Formula; Symmetry; Functional; Heat of formation [eV per atom]
Nb2BP; P63/mmc; r2SCAN meta-GGA; -0.94
MnFeO3; R-3; r²SCAN+U; -1.80
Na4HgAs2; Immm; r²SCAN+rVV10; -0.37
Ba2ZrO3F2; P4/nmm; r2SCAN meta-GGA; -3.72
LiSr4B3N6; Im-3m; r2SCAN meta-GGA; -1.28
Hf2TiB6; P6/mmm; r2SCAN meta-GGA; -1.07
Zr3N3SF; Cmcm; r2SCAN meta-GGA; -2.18
Co2(PO4)F; C2/c; r²SCAN+U+rVV10; -2.04
KLiMoO4; P213; r2SCAN meta-GGA; -2.30
BSCl; Amm2; rev-vdW-DF2; -0.67
HoOsBeB; P212121; DFT (PBE); -0.46
U5Ge3C; P63/mcm; r2SCAN meta-GGA; -0.40
AgBI4; Cc; r²SCAN+rVV10; -0.10
Cs5NaAs2; R-3m; r²SCAN+rVV10; -0.46
Zn2BeF6; P-31m; r²SCAN+rVV10; -2.75
KNa3P6; Fmm2; r²SCAN+rVV10; -0.44